DFT results

1. PrCo₄B₄ (P4₂/n): DFT (PBE) G 114 GPa, E 290 GPa
2. K₂FeIO₆ (P3̄1c): r2SCAN+U formation energy -1.31 eV/atom
3. spinel LiV₂O₄, u: 2.5, j: 0.3, double counting: following, kelvin: 600: PBEsol+DMFT at 600 K with U = 2.5 eV and J = 0.3 eV magnetic-ion character at the poorer band edge in DMFT, set to 0 if gapless or if a wide band determines the gap 0.0 %
4. uranium nitride bromide (P4/nmm): DFT (r2SCAN) (remark: the magnetic order is undecided) net spin moment 0.67 μB/atom
5. SiI2Cl (C2/m): rev-vdW-DF2 cell volume per atom 37.5 Å³/atom
6. Ce₃NpO₈ (R3̄m): DFT (r2SCAN) cell volume per atom 13.4 Å³/atom
7. FeCo₂Ir₂ (P6₃/mmc): DFT (r2SCAN) r2SCAN saturation magnetization μ_0M_s 0.19 T
8. AgMnF3 (R3m): r2SCAN+U maximum local magnetic moment 4.19 Bohr magnetons, volume magnetization μ0M 0.00 T, min(E_non-FM) − EFM -31.4 meV per magnetic atom